Simulation summary

## Pt2SnSb3 (No. 6), neutral Pt vacancy defect (next to 5 Sb and 1 Sn), vs. pure elements, 24 atoms/cell
PET-MAD-S 1.6 (machine-learned potential) results
formation energy: 3.36 eV

## BaNi4Au8 (I4/mmm), neutral O interstitial, 26-atom cell, from the pure elements
r2SCAN results
formation energy: -0.04 eV

## Ag2Cu3Al8 (No. 65), neutral Ag-on-Cu antisite (14-fold site), vs. pure elements, 26 atoms/cell
r2SCAN results
formation energy: 0.82 eV

## CdZn5S6 (No. 8), neutral Zn-on-Cd antisite, vs. pure elements, 48 atoms/cell
r2SCAN results
formation energy: -0.44 eV

## Pt12Pd3Ga (No. 123), neutral Pd-on-Pt antisite (site 4 of 5), vs. pure elements, 32 atoms/cell
r2SCAN+SOC results
remark: doubtful: it includes the strain energy of another functional's geometry
formation energy: -0.07 eV

## CaMg5Y4 (P4/mmm), neutral Y vacancy (8-fold site), 40-atom cell, from the pure elements
PBEsol results
formation energy: 1.78 eV

## Bi4SeS2 (No. 166), neutral Se vacancy defect, vs. pure elements, 28 atoms/cell
vdW-DF-cx results
remark: doubtful: it includes the strain energy of another functional's geometry
formation energy: 2.33 eV

## CdZn3O4 (No. 4), neutral O vacancy defect (site 3 of 4), vs. pure elements, 32 atoms/cell
HSE06 results
remark: doubtful: it includes the strain energy of another functional's geometry
formation energy: 2.80 eV

## Mo8P5 (No. 6), neutral Mo vacancy defect (site 5 of 8), 26-atom host supercell, Mo-rich regime
PBEsol results
formation energy: 1.48 eV

## Co2Ni2GeSi3 (No. 6), neutral Si-on-Ge antisite, vs. pure elements, 32 atoms/cell
AM05 results
remark: doubtful: it includes the strain energy of another functional's geometry
formation energy: -0.57 eV

## Ta2W2S7Te (No. 156), neutral S vacancy defect (site 5 of 7), vs. pure elements, 36 atoms/cell
SCAN+rVV10 results
remark: doubtful: it includes the strain energy of another functional's geometry
formation energy: 2.91 eV

## CaRu2P2 (No. 139), neutral Ru vacancy defect, vs. pure elements, 25 atoms/cell
PBEsol results
formation energy: 1.96 eV

## In4Ga2P5As (Cm), neutral In vacancy (site 1 of 4), 36-atom cell, from the pure elements
MACE-MPA-0+D3(BJ) (machine-learned potential) results
formation energy: 2.04 eV

## Sn2Si4C3Ge3 (Pm), neutral Si-on-Sn antisite (next to 1 C), 24-atom cell, from the pure elements
r2SCAN results
formation energy: -0.87 eV

## Nb3MoS7Se (No. 160), neutral interstitial Se, vs. pure elements, 36 atoms/cell
r2SCAN+rVV10 results
remark: doubtful: the cells may differ in a second way, such as a distortion that only some of them made, so their differences needn't come from the stated change
formation energy: 2.03 eV

## CaLa3Se4 (No. 221), neutral Xe in an interstitial position, vs. pure elements, 32 atoms/cell
PET-OMAD-S (machine-learned potential) results
formation energy: 5.65 eV